LDA predicts that neutral v_Cl in double perovskite Cs2NaSbCl6 (40 atoms per supercell, pure elements as reference) (remark: doubtful: it includes the strain energy of another functional's geometry) has a formation energy of 3.28 eV.

PBEsol gives the Ta3VW4 (110) surface (space group P4/mmm, tetragonal) (4.5 Å slab) a WF of 4.71 eV.

r2SCAN predicts that neutral v_Te in Au2AgAlTe4 (space group I-42m, tetragonal) (32-atom host supercell) has a DOS within ~0.4 eV of E_F of 0.449 states/eV per atom.

r2SCAN+D3(BJ) predicts that the (10-11) surface of Ti2N (space group P-31m) (12.9 Å film) has an E_surf of 2.89 J m-2.

r2SCAN predicts that Ag5ZnSb (space group P4/mmm, tetragonal) has a DOS within ~0.4 eV of E_F of 0.339 states/eV per atom.

r2SCAN gives V3SeS3 (space group Cm, monoclinic) an average distance between Se and its 4 nearest neighbours of 2.578 Å and an average distance between S and its 4 nearest neighbours of 2.422 Å.

optB88-vdW gives the (100) surface of SrMg2AuGa (space group I4mm) (6.6 Å film) a WF of 3.49 eV.

PBEsol predicts that the CsRbBi2S4 (100) surface (space group C2, monoclinic) (11.8 Å slab) has an EA of 3.18 eV.

LMBJ predicts that Mo_Al (13-fold site) in Fe3Al2Si3 (space group P-1, triclinic) (substitution level 1/8) (remark: doubtful) has a theoretical energy separation between the highest filled and lowest empty states of 0.070 eV.

HSE06 predicts that MoOCl3 (space group C2) (remark: doubtful) has a theoretical largest energy gap near the Fermi level of 1.754 eV.

BLYP gives a neutral O vacancy (next to 3 Cd and 1 In) in CuCd6InO8 (space group P-42m) (32-atom cell, from the pure elements) (remark: doubtful: it includes the strain energy of another functional's geometry) a formation energy of 2.65 eV.

r2SCAN+rVV10 gives a sheet of Hf2Zr3S7Se3 (space group Cm) (2 layers) a theoretical electronic band gap of 1.06 eV.